Simulation summary

SiTeS (P3₂21); r2SCAN with the gap of HSE06, with independent particles; film extinction coefficient at 193 nm: 1.27; index of refraction of the film at 193 nm: 2.10
GaAgGeSiP₄ (001) (I4̄); DFT-r2SCAN (remark: may be polar); surface formation energy: 0.9 J/m2
orthorhombic calcium hafnate; DFT-r2SCAN; modulus of rigidity: 101 GPa; tensile modulus: 253 GPa
Hf₄Zn₆Ba₇O₂₁ (F4̄3m); DFT-r2SCAN; modulus of rigidity: 42 GPa; tensile modulus: 110 GPa
AgBaP (P6₃/mmc); DFT-r2SCAN; r2SCAN-calculated ε_inf: 10.78
Zn₂MgSe₃ (Cc); DFT-r2SCAN; net magnetic moment μ: 0.0 Bohr magnetons per atom
K13Sr6O6 (P4/mmm); time-dependent r2SCAN; main peak position of the TDDFT energy-loss function: 2.8 eV
Ti₃Sc₄O₁₂ (010) (P1̄); DFT-r2SCAN; surface formation energy: 1.1 J/m2